Formula & System & Theory & Remark & Isotropic component of the boron-11 hyperfine interaction [MHz] & Axial part b of the boron-11 hyperfine tensor (where A∥ = a + 2b) [MHz] \\
\hline
h-BN & B–Si defect pair (B$_{\mathrm{N}}$–Si$_{\mathrm{B}}$), at the measured lattice, charge 0, spin 1/2, about Cs symmetry, nucleus: B with 2 B at 1.61 Å and 1 Si at 1.76 Å, part of the defect and with the most spin & r²SCAN on HSE06 geometries & in a test radical the isotropic part was over 25% off the all-electron value & 270 & 23.4 \\